r2SCAN meta-GGA predicts that Li on Ga's site next to N on O's site in beta-Ga2O3 [C2/m] (charge +2, at a 3-fold site of O and a 4-fold site of Ga, C1 symmetry, local vibrational mode: the 2nd highest of 3, an asymmetric O-N-O stretch) (remark: its lab check passed, but had no case like this) has a wave number within the harmonic approximation of 971 cm-1, an ω_harm (80-site cell, 1 k-point) of 968 cm-1 and a harmonic vibrational frequency with the defect's ¹⁴N replaced by ¹⁵N of 950 cm-1. r2SCAN+rVV10 gives the band of the In-O stretch of OH bonded to Ga and In (mixed with the skeletal bend at OH bonded to Ga and In; skeletal bend at Mo bonded to Cl and four O; one mode per cell) at the reacting site before the step O-H* + O-MoO2Cl* → (O)2MoO2* + HCl (earlier: MoO2Cl2 binds at O-H and loses Cl as HCl) on InGaZnO₄ (amorphous, surface OH: 6.9 nm⁻²) (1.2 nm² supercell) (remark: such values missed their lab check in r2SCAN+rVV10; one small patch, and a learned potential made the glass; less sure, as it couples to atoms that were held) a wave number (harmonic) of 407 cm-1 and a harmonic frequency ω of the deuterated analog (D for H) of 402 cm-1. r2SCAN+rVV10 gives the band of the Mo-O stretch of O bonded to Al and Mo (one mode per cell) at the reacting site before the step O-MoCl4* + H2O → O-MoCl3(OH)* + HCl (earlier: MoCl5 binds at O-H and loses Cl as HCl) on hydroxylated α-Al₂O₃(0001) surface with 15.3 bridging OH groups per nm² (1.4 nm² supercell) (remark: such values missed their lab check in r2SCAN+rVV10) a wave number (harmonic) of 924 cm-1 and a harmonic frequency ω of the deuterated analog (D for H) of 923 cm-1. r2SCAN+rVV10 predicts that a loss peak (mostly the antisymmetric C-H stretch of CH3 bonded to C) in the infrared difference spectrum (after less before, reacting groups only, field normal to the surface, 20 cm-1 line width) of the step O-H* + O-Si(nPr)Cl2* → (O)2Si(nPr)Cl* + HCl (earlier: Si(nPr)Cl3 binds at O-H and loses Cl as HCl) on SiO₂ (amorphous, surface OH: 4.1 nm⁻²) (1.5 nm² supercell) (remark: such values missed their lab check in r2SCAN+rVV10; one small patch, and a learned potential made the glass; the product may have lower forms) has a wave number (harmonic) of 3097 cm-1. rev-vdW-DF2 predicts that the band of the wag of CH2 bonded to C and Ir (mixed with the rock of CH3 bonded to C; one mode per cell) at the reacting site before the step ZnEt* → Zn* + Et* (earlier: ZnEt2 dissociates at its bond to Et) on bare Ir(111) (1.0 nm² cell) (remark: such values missed their lab check in r2SCAN+rVV10) has a wave number (harmonic) of 1128 cm-1. DFT (PBEsol) predicts that the band of the antisymmetric N-H stretch of NH2 bonded to Si (the higher in wavenumber of 2 such; one mode per cell) at the reacting site before the step N-H* + Hf(NMe2)4 → N-Hf(NMe2)3* + HNMe2 on a-Si₃N₄ surface (4.3 NH₂ nm⁻², 4.3 NH nm⁻²) (1.2 nm² supercell) (remark: such values missed their lab check in r2SCAN+rVV10; one small patch, and a learned potential made the glass) has a wave number (harmonic) of 3507 cm-1. r2SCAN+rVV10 predicts that the band of the Hf-Cl stretch of Cl bonded to Hf (the higher in wavenumber of 2 such; one mode per cell) at the reacting site after the step S-H* + HfCl4 → S-HfCl3* + HCl on germanium (100)-(2×1) surface with one SH group and one hydrogen atom per dimer and the groups lined up on one side of the row (1.3 nm² supercell) (remark: the product may have lower forms) has a wave number (harmonic) of 398 cm-1 and a harmonic frequency ω of the deuterated analog (D for H) of 398 cm-1. RPBE at r2SCAN's lattice predicts that a phosphorus-on-silicon substitution adjacent to a chlorine-on-carbon substitution in 4H-CSi [#186] (4H polytype, charge 0, Cs symmetry, local vibrational mode: the 3rd highest of 3, mostly of atoms other than the defect's P, in a phonon gap) (remark: its lab check passed, but had no case like this) has a wave number within the harmonic approximation of 664 cm-1.